Calculated properties

crystal  case  theory  remark  result
hydroxylated α-Al2O3(0001), with 15.3 bridging OH per nm²  C atom (in C10H14IrO4; bonded to 3 H and C; C-C 1.52 Å; one of 2 alike) of the adsorbed product of the step O-H* + Ir(acac)3 → O-Ir(acac)2* + Hacac, coverage 0.73 per nm²  HSE06 ΔSCF on r2SCAN+rVV10 geometries  its lab check passed, but had no case like this; the product may have lower forms  core-level C 1s binding energy (from the vacuum level of the adsorbate-free surface, calibrated to one measured line) 289.13 eV
a-SiO2 with 4.1 surface OH sites per nm²  band of the bend of OH bonded to Si (mixed with the Si-O stretch of OH bonded to Si; one mode per cell) at the reacting site before the step O-H* + O-Hf(NEtMe)3* → (O)2Hf(NEtMe)2* + HNEtMe (earlier: Hf(NEtMe)4 binds at O-H and loses NEtMe as HNEtMe), cell covering 1.5 square nanometres  PBEsol  not checked against measurements; one small patch, and a learned potential made the glass  infrared intensity (per cell, field normal to the surface) 1.6 km/mol
the reaction Ti(C6H6)2* → Ti(C6H6)* + C6H6* on Si-terminated C54-TiSi2(111) precovered with 8.8 Cl per nm²  1.82 nm² cell  rev-vdW-DF2  this method missed its lab check on clean surfaces' barriers; the layer has a lower arrangement that the search missed; the barrier may be far too high, as the path may not begin at the reactant's lowest pose; the surface itself rearranges; the layer rearranges into a higher form than its reference, and a lower one may exist; may include a further rebuilding of the surface; any barrier to entering the layer is left out; DFT didn't follow the whole path  energy of the transition state relative to the gas-phase reactant -0.89 eV
Co(0001) (clean surface)  ordered monolayer of the carboxylic acid C13H23F3O2 (R-COOH → RCOO* + ½ H2, R = 12,12,12-trifluorododecyl), areal density 3.81 nm⁻², 1-molecule supercell  rev-vdW-DF2  -  number of gauche bonds in the tails 0 per cell; mean number of bonds to the surface 2 per molecule; mean bond length from the molecule's O to the surface's Co 1.97 Å